Calculated properties

Experiment gives FeB (Pnma) a saturation moment per atom of 0.56 μB (extrapolated to 0 K). β-FeB was studied in r2SCAN+rVV10 (remark: in its own antiferromagnetic order), where its total magnetic moment per atom equals 0.0 μ_B/atom.
Within HSE06, corrected for spin-orbit coupling, Hf5Sn3 intermetallic [P6_3/mcm, #193] is found to have a ΔEf of -0.5 eV/atom.